Simulation summary

Ti3Pt2NiSi3 in P3m1
functional: GGA-PBEsol
energy of formation: -0.91 eV per atom

Na-Sr-Pd compound NaSr<sub>3</sub>Pd in I4mm
functional: r2SCAN+SOC
energy of formation: -0.21 eV per atom